DFT results

[r²SCAN] CaScB4 (P6/mmm), (11-20) facet, 6.3 Å thick layer: electron work function = 2.92 eV
[HSE06] Y3NiGa3Si2 (P-62m), (10-10) facet, 17.6 Å thick layer: DOS within ~0.2 eV of EF = 0.345 states/eV per atom
[r²SCAN] Ga8Sb7P (P3m1): average volume per atom = 27.6 Å3/atom
[HSE06] TiNb2Ga4 (I4/mmm), (101) surface, 4.2 Å film: electron work function = 4.50 eV
[PBEsol+D3(BJ)] Na5HCl4 (I4/mmm): electron effective mass m* = 0.41 m_0
[r²SCAN] Co7Pd4Ni3 (P3m1): lattice parameter a = 2.590 Å, lattice parameter c = 29.10 Å
[PBEsol] SnO, N substituting for O in a sheet, 25% N: DOS within ~0.4 eV of EF = 0.437 states/eV per atom
[rev-vdW-DF2] NbTeI3 (P2/c): hole effective mass mh* harmonically averaged over directions = 1.134 m_0
[r2SCAN+SOC] Ca2LaIr (Pnma), (010) surface, 14.4 Å film: surface energy = 0.58 J/m^2
[r²SCAN] TiMoNi4Si9 (Cm): lattice parameter a = 6.545 Å, b-axis length = 3.779 Å, lattice parameter c = 17.04 Å
[r²SCAN] YPt2In (P21/m): lattice parameter a = 5.680 Å, b-axis length = 4.334 Å, lattice parameter c = 6.985 Å, density = 12.21 g cm⁻³, average nearest-neighbor distance = 2.821 Å, cell angle beta (conventional cell) = 110.0 deg
[HSE06] CaPd2Sn (Pmmn), (001) surface, 10.6 Å film: DOS within ~0.2 eV of EF = 0.298 states/eV per atom